DFT results

HSE predicts that MgZrN2 (P3m1) has an enthalpy of formation of -1.39 eV atom⁻¹. r²SCAN gives RuTi2O6 (P312) an a of 4.928 Å, a cell length c of 4.423 Å, a ρ of 5.228 g/cm³, an average nearest-neighbor distance of 1.969 Å, a smallest first-neighbour distance of ruthenium of 1.985 Å and a longest Ru bond length in the first coordination shell of 1.985 Å.